According to r2SCAN + SOC, C₄H₈CdO₆ (space group P2₁/c, #14) has a r2SCAN band gap with spin-orbit coupling of 5.06 eV.